{"formula": "gas-phase oxidative addition of HI to CoCl2 to form CoHCl2I", "xc": "PBE0-D3(BJ)//ωB97X-D3(BJ)", "remark": "the same calculation in ωB97M-V missed its lab check on transition metals' reaction enthalpies; spin-contaminated; a species has a lower, rearranged form", "molar reaction enthalpy Δ_rH at T = 298 K [kJ mol⁻¹]": 132.1}
{"formula": "homogeneous gas-phase protolytic reaction between GeH4 and PH3 producing GeH3PH2 and H2", "xc": "r2SCAN-D4//ωB97X-D3(BJ)", "molar reaction enthalpy Δ_rH at T = 298 K [kJ mol⁻¹]": -12.2}
{"formula": "gas-phase reaction Hf(CH3)2Cp2 + Si(OH)3(Si(OH)3) → Hf(Si(OH)3)(CH3)Cp2 + Si(OH)3(CH3)", "case": "second reactant: a molecular model of an oxygen vacancy, which is an Si-Si bond; surface modeled: silica", "xc": "PBE0-D3(BJ)//ωB97X-D3(BJ)", "remark": "not checked against measurements", "molar reaction enthalpy Δ_rH at T = 298 K [kJ mol⁻¹]": -46.0}
{"formula": "gas-phase oxidative addition Ir(acac)(cod) + SiH2Cl2 → Ir(SiH2Cl)(acac)(cod)Cl", "case": "acac: acetylacetonate, cod: 1,5-cyclooctadiene", "xc": "ωB97M-V//ωB97X-D3(BJ)", "remark": "this method missed its lab check on transition metals' reaction enthalpies", "molar reaction enthalpy Δ_rH at T = 298 K [kJ mol⁻¹]": -26.3, "ΔG_rxn (100 °C, 1 bar) [kJ mol⁻¹]": 45.5, "ΔG_rxn (200 °C, 1 bar) [kJ mol⁻¹]": 64.9, "ΔG_rxn (300 °C, 1 bar) [kJ mol⁻¹]": 84.2, "ΔG_rxn (400 °C, 1 bar) [kJ mol⁻¹]": 103.4}